First-principles data

Compound & Space group & Theory & Remark & Mixing enthalpy with respect to Imma AgCuCd and Imma AgCuZn [meV per atom] \\
\hline
Ag4Cu4ZnCd3 & Pmm2 & optB88-vdW & doubtful: it includes the strain energy of another functional's geometry & 0.875 \\